DFT results

Pt2Ge (I4/mmm)
functional: DFT-r2SCAN
incompressibility: 198 GPa

CdMgSe2 (Pna2_1), temperature: 300
functional: Boltzmann equation in r²SCAN
average lattice thermal conductivity at room temperature from the Boltzmann transport equation with r2SCAN: 4.81 W/mK
lowest directional κ_L at room temperature (r2SCAN, phonon BTE): 4.53 W/mK
κ_L anisotropy (max/min) at room temperature from the r²SCAN phonon BTE: 1.17
mean fractional phonon linewidth ⟨Γ/ω⟩ at room temperature from r²SCAN: 1.1 %
fractional contribution of intermode tunnelling to κ_ph at room temperature from the phonon Boltzmann equation in r2SCAN: 1.94 %

ScBiO4 (P2/c)
functional: HSE06, of the electrons alone, at long wavelengths
optical birefringence: 0.131
optical index n: 2.168

chalcopyrite MgGeAs2, temperature: 300
functional: DFT-HSE06
lattice contribution to the thermal conductivity at room temperature, maximum over all directions (Boltzmann transport, HSE06): 17.12 W/mK
HSE06-BTE average κ_lat at room temperature with no isotope scattering: 16.11 W/mK
proportion of heat-carrying phonon scattering due to 4-phonon interactions at room temperature (Peierls-Boltzmann equation, HSE06 hybrid functional): 9.9 %
phonon mean free path at which the normalized cumulative κ_L reaches 0.5 (BTE with HSE06, T = 300 K): 177.3 nm
a-axis lattice thermal conductivity at room temperature (BTE, HSE06): 15.04 W/mK
lattice thermal conductivity along the b axis at room temperature from the Boltzmann transport equation with HSE06: 15.04 W/mK